Task: estimate the r2SCAN+U result for FeTi3Sn2(PO4)6 (space group P1, No. 1).
Answer: average Bader charge of Fe 1.57 e, average Bader charge of Ti 2.50 e, average Bader charge of Sn 1.54 e, average Bader charge of P 3.90 e and average Bader charge of O -1.48 e

Task: estimate the r2SCAN+U result for K2Co3AcF12 (space group R-3, No. 148).
Answer: average Bader charge of K 0.92 e, average Bader charge of Co 1.71 e, average Bader charge of Ac 2.50 e and average Bader charge of F -0.79 e

Q: What does r2SCAN+rVV10 give for KNpH2Br8 (space group P-1, No. 2)?
A: The average Bader charge of K is 0.87 e, the average Bader charge of Np is 2.14 e, the average Bader charge of H is 0.20 e and the average Bader charge of Br is -0.43 e.

Task: estimate the r2SCAN+U result for BiMg2MnO6 (space group R3).
Answer: average Bader charge of Bi 2.15 e, average Bader charge of Mg 1.75 e, average Bader charge of Mn 2.01 e and average Bader charge of O -1.28 e

Task: estimate the r2SCAN result for Ti4GaCN2 (space group P63/mmc, No. 194).
Answer: average Bader charge of Ti 1.64 e, average Bader charge of Ga -1.01 e, average Bader charge of C -1.90 e and average Bader charge of N -1.83 e

Q: What does r2SCAN give for Nb2Cr4Si5 (space group Ibam, No. 72)?
A: The average Bader charge of Nb is 0.98 e, the average Bader charge of Cr is 0.48 e and the average Bader charge of Si is -0.77 e.

Q: What does r2SCAN give for CaPb2As2O6 (space group C2/m, No. 12)?
A: The average Bader charge of Ca is 1.62 e, the average Bader charge of Pb is 1.35 e, the average Bader charge of As is 1.67 e and the average Bader charge of O is -1.28 e.

Q: What does r2SCAN give for FeAsP (space group P21/c, No. 14)?
A: The average Bader charge of Fe is 0.33 e, the average Bader charge of As is -0.04 e and the average Bader charge of P is -0.29 e.

Task: estimate the r2SCAN+rVV10 result for Nb3VS8 (space group R-3m, No. 166).
Answer: average Bader charge of Nb 1.90 e, average Bader charge of V 1.50 e and average Bader charge of S -0.90 e

Task: estimate the r2SCAN+rVV10 result for RbCe2S6 (space group Immm, No. 71).
Answer: average Bader charge of Rb 0.83 e, average Bader charge of Ce 1.92 e and average Bader charge of S -0.78 e

Q: What does r2SCAN give for La2Ni3Rh (space group R-3m, No. 166)?
A: The average Bader charge of La is 1.19 e, the average Bader charge of Ni is -0.48 e and the average Bader charge of Rh is -0.94 e.

Task: estimate the r2SCAN result for LaTiAlGe2 (space group I-4m2, No. 119).
Answer: average Bader charge of La 1.39 e, average Bader charge of Ti 1.15 e, average Bader charge of Al 1.16 e and average Bader charge of Ge -1.85 e